PBEsol gives SrLaCo in Cmcm an a-axis length of 3.913 angstrom, a lattice parameter b of 23.83 angstrom, a unit-cell edge length c of 3.933 angstrom, a volumetric mass density of 5.170 g/cm3 and a mean nearest-neighbour (NN) spacing of 3.003 angstrom.

SevenNet-0+D3(BJ) (machine-learned potential) predicts that Al4GeSnO10 in #38 has a bulk modulus B0 of 181 GPa.

r2SCAN predicts that SrCu2Al3 in #191 has an a-axis length of 5.505 angstrom, a unit-cell edge length c of 4.094 angstrom, a volumetric mass density of 4.569 g/cm3 and a mean nearest-neighbour (NN) spacing of 2.689 angstrom.

rev-vdW-DF2 predicts that Cu2ZnSnS2Te2 in #42 has a calculated band-gap energy of 0.00 eV.

r2SCAN predicts that CdSnO3 in #12 (remark: doubtful: it includes the strain energy of another functional's geometry) has a formation enthalpy of -1.55 eV/atom.

optB88-vdW predicts that SrMgIn2Zn2 in #164 has a formation enthalpy of -0.27 eV/atom.

r2SCAN gives Mg2HfTiO6 in #146 (+1.5% uniaxial strain along [0001], other dimensions held) (remark: without LO-TO splitting) a top zone-centre optical mode of 764 cm⁻¹.

rVV10 predicts that SiSSe in #46 (+1% biaxial strain in the (010) plane) (remark: doubtful: it relaxed to a cell whose proportions differ from the given one's by over 8%) has an E_strain of 0.825 meV/atom and a mean in-plane normal stress in the tension-positive convention of 0.500 GPa.

PBEsol predicts that YBaCuFeO5 in #99 (+1% uniaxial strain along [001]) (remark: not the ground state) has a volume of 12.4 Å3/atom.

r2SCAN gives In3Al2N4Sb in #160 a formation enthalpy of -0.43 eV/atom.

SevenNet-l3i5 (machine-learned potential) gives YScCu in #107 a bulk modulus B0 of 53 GPa.

HSE06+BSE predicts that M'-LuTaO4 in #13 (+2.4% biaxial strain in the (100) plane, other dimensions held) (remark: doubtful) has an Eb (lowest direct exciton) of 1.058 eV, an energy of the lowest optically active exciton of 5.040 eV and a n(589 nm) with excitonic effects of 2.183.